BrFGe [P2₁/c, no. 14] | r2SCAN+rVV10 | highest zone-centre vibrational wavenumber excluding the longitudinal-optical (LO) shift: 441 cm^-1 | phonon frequency ω of the strongest Raman-active mode with 120 < ω < 400 cm⁻¹: 202 cm^-1 | scattering efficiency S of the strongest band at Raman shifts from 120 to 400 cm⁻¹: 1107.2 10⁻⁹ per cm and steradian | total Raman scattering efficiency in the 120–400 cm⁻¹ range (excluding LO modes): 1624.6 10⁻⁹ per cm and steradian | peak area of the strongest Raman mode in the 120–400 cm⁻¹ region normalized to the area of the entire spectrum: 42 %